Computed values

According to MACE-MPA-0 (machine-learned potential), the (11-20) face of Y4N3 [#166] (slab thickness = 3.5 Å) has a surface energy per unit area of 0.87 J/m^2.

According to GGA-PBEsol, a (100) film of WMoCr (about 9 Å thick (on the ordered crystal's own axes), with Mn for the outermost Cr) has a theoretical band gap of 0.00 eV.

Measurements on SnS2 (P-3m1) find an ionisation energy of 6.44 eV (single crystal, 300 K, slight surface contamination, possible band bending, XPS). According to r2SCAN+D3(BJ), a sheet of SnS2 [R-3m] (3 layers) has an ionisation energy of 7.05 eV.

According to TASK, SiBiTe3 [#162] has a harmonic mean of the directional hole effective masses of 0.619 m_0.

According to MACE-MPA-0 (machine-learned potential), MoHfSi4 [#123] has a formation energy per atom of -0.46 eV per atom.

At the HSE12s level, Ti2Mo2S7Te [P3m1] shows a largest atomic spin magnetic moment of 0.531 Bohr magnetons.

According to r²SCAN, a neutral Ta vacancy (site 2 of 3) in Ta4NbV3C8 [Pmm2] (32-atom cell, from the pure elements) has a defect formation energy of 4.44 eV.

At the r2SCAN+rVV10 level, SnCdRb2Cl6 [#148] shows a cell volume per atom of 29.7 Å3/atom.

According to r²SCAN, bromine incorporated on the iodine sublattice in ThCs2I6 [#164] (1/18 substitution) has a substitution energy of -0.59 eV.

According to HISS, a (10-10)-oriented film of Na3Sr3Sb2Bi (thickness: approx. 14 Å, indexing: ordered cell, substitution: Ba for outermost Sr) has a theoretical band gap of 1.01 eV.

At the SevenNet-0 (machine-learned potential) level, the (110) face of Al2NiIr2Ru3 [#123] (slab thickness = 5.8 Å) shows a surface energy per unit area of 2.20 J/m^2.

At the r2SCAN+SOC level, the (11-20) face of LaLi2NaP2 [#164] (slab thickness = 10.7 Å) shows a surface energy per unit area of 0.95 J/m^2.

According to HSE, silicon incorporated on the antimony sublattice (site 2 of 2) in La4Sb3Bi [#139] (1/12 substitution) (remark: doubtful: it includes the strain energy of another functional's geometry) has a substitution energy of 2.39 eV.

At the PET-OMAD-S+D3(BJ) (machine-learned potential) level, CdHg3ZnTe5 [Imm2] shows a cell volume per atom of 31.9 Å3/atom.

According to r2SCAN+D3(BJ)-ATM, the (11-20) face of AlV2C [#160] (slab thickness = 4.3 Å) has a density of states within about 0.2 eV of the Fermi energy of 0.400 states/eV per atom.

At the optB88-vdW level, a neutral Si vacancy (next to 1 Ni, 3 Si and 3 Ti) in TiNi2Si6 [P-3m1] (36-atom cell) shows a density of states within about 0.4 eV of the Fermi energy of 0.351 states/eV per atom.

According to PET-MAD-S 1.6 (machine-learned potential), La4Pd4ZnSn3 [Pm] has a G_Hill of 21.95 GPa, an E_Hill of 58.99 GPa, a highest phonon frequency at q = 0 for the cell used in the calculation of 165.9 cm⁻¹, a LaPdZn–LaPdSn mixing energy (Pnma endmembers as reference) of 16.91 meV per atom, a Voigt-Reuss-Hill Poisson ratio ν_VRH of 0.344 and a longitudinal wave velocity of the polycrystalline aggregate of 3.374 km/s.

At the rev-vdW-DF2 level, a sheet of HfZr2TiTe8 [P2/m] (1 layer) (remark: doubtful) shows a density of states within about 0.2 eV of the Fermi energy of 0.269 states/eV per atom.

According to optB86b-vdW, Sn substituting for Ti in beta-Al2TiO5 [Cmcm] (1 in 6) (remark: doubtful: it includes the strain energy of another functional's geometry) has a substitution energy of 4.69 eV.

At the HSE level, Pd13Mo3 [#38] shows a density of states within about 0.4 eV of the Fermi energy of 0.565 states/eV per atom.

According to WC, PtCd3Ag [Cm] (remark: doubtful: it includes the strain energy of another functional's geometry) has a formation energy per atom of -0.19 eV per atom.

At the r2SCAN+SOC level, Mg4Sn3 [Immm] (remark: doubtful: it includes the strain energy of another functional's geometry) shows a formation energy per atom of -0.08 eV per atom.

According to r2SCAN+rVV10, a neutral Mn vacancy in Fr2MnCl4 [I4/mmm] (28-atom cell, from the pure elements) has a defect formation energy of 4.12 eV.

According to rVV10, the (110) face of PdV5 [#12] (slab thickness = 11.4 Å) has a work function φ of 3.96 eV.

According to rVV10, a neutral missing molybdenum atom (site 2 of 2) in SnMo2WS8 [#156] (calculated in a cell of 36 atoms) has a density of states within about 0.4 eV of the Fermi energy of 0.155 states/eV per atom.

At the r²SCAN level, a neutral Al-on-Ga antisite (site 2 of 3) in InGa3Al2Sb6 [C2] (36-atom cell) shows an average outward displacement of the defect's nearest neighbors of 0.009 Å and a maximum host-atom displacement of 0.011 Å.

At the r²SCAN level, zirconium incorporated on the niobium sublattice in NbYO4 [#13] (1/4 substitution) shows a lattice parameter along the a axis of 5.150 Å, a unit-cell edge length b of 5.417 Å, a unit-cell edge length c of 5.317 Å, an average of the 4 shortest interatomic distances from the doping site of 2.023 Å and a lattice volume change on a per-atom basis of 0.806 %.

At the HISS level, a neutral missing arsenic atom in Al3GaN3As [#156] (calculated in a cell of 32 atoms) shows a density of states within about 0.4 eV of the Fermi energy of 0.120 states/eV per atom.

At the TM level, the (110) face of Fe4NbHf5 [#123] (slab thickness = 8.8 Å) shows a theoretical band gap of 0.00 eV.

At the GGA-PBEsol level, In2Sc2Lu2O [#69] (remark: doubtful: it relaxed to a cell whose proportions differ from the given one's by over 8%) shows a cell volume per atom of 21.0 Å3/atom.

At the PET-MAD-S 1.6 (machine-learned potential) level, Zr3Hf2TiGeSi2 [Amm2] shows an incompressibility of 119 GPa.

According to TM, Zn2AgMg5 [#69] has a density of states within about 0.4 eV of the Fermi energy of 0.328 states/eV per atom.